Q: What does r2SCAN+D3(BJ) give for C4H10Se (space group P1, triclinic) (remark: doubtful: the k-points may have missed a band edge, or a crossing of bands)?
A: The mean electron mass is 1.19 m_e.

Task: estimate the r2SCAN meta-GGA result for BaMnO3 (space group P-3m1, trigonal) (remark: not the ground state; doubtful).
Answer: mean electron mass 1.95 m_e

Task: estimate the r2SCAN meta-GGA result for Sn2Ta2O7 (space group C2/m, monoclinic) (+3% biaxial strain in the (001) plane).
Answer: mean electron mass 1.03 m_e

Task: estimate the r2SCAN meta-GGA result for Pb3Sn2SeTe4 (space group Cm, monoclinic) (remark: doubtful).
Answer: mean electron mass 0.14 m_e

Q: What does r2SCAN meta-GGA give for CuRhF6 (space group P-31c, trigonal) (remark: doubtful: the gap is so narrow that the bands may be inverted)?
A: The mean electron mass is 1.53 m_e.

Q: What does GGA-PBEsol give for AuAlS2 (space group P42/m) (remark: doubtful: it relaxed to a cell whose proportions differ from the given one's by over 8%)?
A: The mean electron mass is 0.50 m_e.

Q: What does GGA-PBEsol give for Cu4I3Cl (space group P-43m, cubic) (-0.5% biaxial strain in the (001) plane)?
A: The mean electron mass is 0.16 m_e.

Task: estimate the DFT-LDA result for CsSrCO3F (space group P-6m2) (-3% biaxial strain in the (11-20) plane, other dimensions held).
Answer: mean electron mass 0.48 m_e

Task: estimate the HSE06 hybrid DFT result for YAl6BN8 (space group P3m1).
Answer: mean electron mass 1.52 m_e

Q: What does GGA-PBEsol give for brownmillerite-type Sr2In2O5 (-0.8% biaxial strain in the (100) plane)?
A: The mean electron mass is 0.30 m_e.

Q: What does HSE06 hybrid DFT give for Sr3Al3Ge2TaO14 (space group P321, trigonal)?
A: The mean electron mass is 0.46 m_e.

Q: What does GGA-PBEsol give for RbKCdO2 (space group I4mm, tetragonal) (+3% biaxial strain in the (001) plane)?
A: The mean electron mass is 0.65 m_e.

Q: What does r2SCAN+D3(BJ) give for C10H6O6 (space group C2/c) (at 6 GPa)?
A: The mean electron mass is 1.90 m_e.

Q: What does GGA-PBEsol give for BiGaSeO6 (space group P312) (on the lattice of BiGaTeO6) (remark: doubtful)?
A: The mean electron mass is 0.47 m_e.

Q: What does TASK give for Sr2SnS3 (space group C2/c, monoclinic)?
A: The mean electron mass is 0.40 m_e.

Task: estimate the GGA-PBEsol result for Mg2CdHg2Te5 (space group C222_1, orthorhombic).
Answer: mean electron mass 0.06 m_e

Q: What does HISS give for C18H4F4N4S4 (space group P-1, triclinic) (at 4.5 GPa)?
A: The mean electron mass is 1.41 m_e.

Q: What does r2SCAN meta-GGA give for GaGdO3 (space group Cmcm) (remark: doubtful)?
A: The mean electron mass is 0.86 m_e.

Task: estimate the DFT-LDA result for C5Cl3MnO5Sn (space group P2_1/c, monoclinic) (+2% biaxial strain in the (001) plane).
Answer: mean electron mass 1.69 m_e

Task: estimate the HSE06+D3(BJ) result for SiCl2F3I (space group Cmce, orthorhombic).
Answer: mean electron mass 1.46 m_e

Q: What does BEEF-vdW give for Hf3TiS8 (space group R-3m, rhombohedral)?
A: The mean electron mass is 0.70 m_e.

Q: What does WC give for AlAsO4 (space group P1, triclinic)?
A: The mean electron mass is 0.73 m_e.

Task: estimate the rev-vdW-DF2 result for Ga5Al3TeSe7 (space group P3m1).
Answer: mean electron mass 0.13 m_e

Q: What does vdW-DF give for C7H5IO2 (space group P2_1, monoclinic) (at 1.5 GPa) (remark: doubtful)?
A: The mean electron mass is 4.12 m_e.

Q: What does GGA-PBEsol give for kesterite Cu2ZnSiS4 (space group I-4, tetragonal) (on the lattice of Cu2ZnGeS4)?
A: The mean electron mass is 0.19 m_e.

Task: estimate the rVV10 result for C14H16N2S6 (space group P-1, triclinic) (at 4 GPa).
Answer: mean electron mass 1.41 m_e

Task: estimate the rev-vdW-DF2 result for SnCdSeTe (space group P6_3mc, hexagonal).
Answer: mean electron mass 0.16 m_e

Task: estimate the AM05 result for Cd2SeS (space group Pmc21).
Answer: mean electron mass 0.09 m_e

Task: estimate the BLYP result for Pb5S2SeTe2 (space group I4mm, tetragonal) (+2.4% biaxial strain in the (110) plane, other dimensions held).
Answer: mean electron mass 1.46 m_e

Task: estimate the HSE06+D3 result for S (space group C2/c, monoclinic) (at 6 GPa).
Answer: mean electron mass 0.66 m_e

Task: estimate the r2SCAN+rVV10 result for h-BN (space group P63/mmc) (-3% biaxial strain in the (0001) plane).
Answer: mean electron mass 0.54 m_e

Q: What does r2SCAN meta-GGA give for K2Ti4O9 (space group C2/m) (+2.4% uniaxial strain along [010])?
A: The mean electron mass is 2.87 m_e.